First-principles data

crystal & space group & system & method & ¹⁴N quadrupole coupling constant e²qQ/h [MHz] & local spin population from Voronoi analysis [electrons] \\
\hline
beta-trisilicon tetranitride & P6_3/m & C on the Si site, charge +1, spin 1/2, about Cs symmetry, nucleus: N with 3 Si at 1.73 Å, 2.8 Å from the atom with the most spin, mean of 2 alike & r2SCAN on HSE06 geometries & -2.22 & 0.017 \\
wurtzite AlN & P63mc & B on Al's site next to a vacancy of Al, charge -2, spin 1/2, about C1 symmetry, nucleus: N with 1 B at 1.68 Å and 3 Al at 1.92 to 1.94 Å, 2.5 Å from the atom with the most spin & r2SCAN on HSE06 geometries & 1.52 & 0.079 \\